Crystal & Symmetry & Method & Remark & Result \\
\hline
Sr$_{2}$CuInO$_{3}$S & No. 129 & r2SCAN+SOC & The undoped crystal's own electrons and holes change the coefficient by 10 μV/K or more up to 10¹⁸ per cm³ at 900 K, and the second set's often at heavier doping and lower temperature too. Those values hang on the gap, and on giving electrons and holes the same relaxation time. r2SCAN usually makes a gap too narrow. HSE06 gives these bands a gap of 2.00 eV & undoped a-axis Seebeck coefficient at 600 K -628 μV K⁻¹; undoped a-axis Seebeck coefficient at 900 K -436 μV K⁻¹; Seebeck coefficient along c at zero doping and T = 600 K -1039 μV K⁻¹; Seebeck coefficient along c at zero doping and T = 900 K -701 μV K⁻¹ \\
delta-yttrium(III) sulfide & - & r2SCAN+SOC & - & intrinsic Seebeck coefficient at 900 K -342 μV K⁻¹ \\
CrP2 & C2/m & r2SCAN+SOC & The undoped crystal's own electrons and holes change the coefficient by 10 μV/K or more up to 10²¹ per cm³ at 300 K, up to 10²¹ at 600 K and up to 10²¹ at 900 K, and the second set's often at heavier doping and lower temperature too. Those values hang on the overlap, and on giving electrons and holes the same relaxation time. r2SCAN can close a real gap. HSE06 gives these bands no gap & intrinsic thermopower along the third most conductive direction at 300 K 15 μV K⁻¹; intrinsic thermopower along the third most conductive direction at 600 K 23 μV K⁻¹; intrinsic thermopower along the third most conductive direction at 900 K 17 μV K⁻¹ \\
AlPSe$_{4}$ & No. 112 & r2SCAN+SOC & - & undoped a-axis Seebeck coefficient at 900 K -453 μV K⁻¹; Seebeck coefficient along c at zero doping and T = 900 K -385 μV K⁻¹ \\
YWN$_{3}$ & No. 161 & r2SCAN+SOC & - & undoped a-axis Seebeck coefficient at 900 K -376 μV K⁻¹; Seebeck coefficient along c at zero doping and T = 900 K -437 μV K⁻¹ \\
Cu$_{3}$VTe$_{2}$Se$_{2}$ & No. 35 & r2SCAN+SOC & The undoped crystal's own electrons and holes change the coefficient by 10 μV/K or more up to 10¹⁸ per cm³ at 600 K and up to 10¹⁹ at 900 K, and the second set's often at heavier doping and lower temperature too. Those values hang on the gap, and on giving electrons and holes the same relaxation time. r2SCAN usually makes a gap too narrow & undoped a-axis Seebeck coefficient at 600 K 393 μV K⁻¹; undoped a-axis Seebeck coefficient at 900 K 288 μV K⁻¹; intrinsic S$_{bb}$(600 K) 361 μV K⁻¹; intrinsic S$_{bb}$(900 K) 312 μV K⁻¹; Seebeck coefficient along c at zero doping and T = 600 K 379 μV K⁻¹; Seebeck coefficient along c at zero doping and T = 900 K 284 μV K⁻¹ \\
PrCoAl$_{4}$ & No. 51 & r2SCAN+SOC & The undoped crystal's own electrons and holes change the coefficient by 10 μV/K or more up to 10²¹ per cm³ at 300 K, up to 10²¹ at 600 K and up to 10²¹ at 900 K, and the second set's often at heavier doping and lower temperature too. Those values, of which some even have their sign reversed, hang on the overlap, and on giving electrons and holes the same relaxation time. In the DFT code and without spin-orbit coupling, HSE06 gives these bands no gap & intrinsic Seebeck coefficient at 300 K -8 μV K⁻¹; intrinsic Seebeck coefficient at 600 K -10 μV K⁻¹; intrinsic Seebeck coefficient at 900 K -6 μV K⁻¹ \\
KSmTe$_{2}$ & No. 166 & HSE06 & - & intrinsic Seebeck coefficient at 900 K -136 μV K⁻¹ \\